Simulation summary

| crystal | space group | system | method | density of states within about 0.4 eV of the Fermi level [states/eV per atom] |
|---|---|---|---|---|
| C6NbTi5 | #164 | V_C^0 (site 2 of 3), supercell of 48 atoms | HSE | 0.183 |
| CuPd5Sn2 | #55 | - | r2SCAN+SOC | 0.356 |
| famatinite-type AsCu3Se4 | - | vanadium atom occupying a copper lattice site (site 2 of 2), V doping level: 6.67% | r2SCAN+SOC | 0.365 |
| Cu6ScSi2 | #123 | O_i^0, supercell of 36 atoms | HSE | 0.259 |